DFT results

At the PBEsol + a wind-force scattering model level, the hop of a single Zn impurity into an adjacent Al vacancy in Al (aluminum) (Fm-3m, no. 225) (d = 2.83 Å, Δ(x, y, z) = (0, 0.5, 0.5) in fractional coordinates) (remark: the same calculation in r2SCAN missed its lab check) shows an electron-wind coefficient K = Z*<sub>wind</sub> ρ for current along the jump (negative for a push along the electron flow) of -73 μΩ·cm.
At the r2SCAN + a wind-force scattering model level, the hop of a single Ti impurity into an adjacent Ru vacancy in Ru (ruthenium) (P6<sub>3</sub>/mmc, no. 194) (d = 2.7 Å, Δ(x, y, z) = (1, 1, 0) in fractional coordinates) (remark: this method missed its lab check; its sign is often wrong in transition metals) shows an electron-wind coefficient K = Z*<sub>wind</sub> ρ for current along the jump (negative for a push along the electron flow) of 77 μΩ·cm.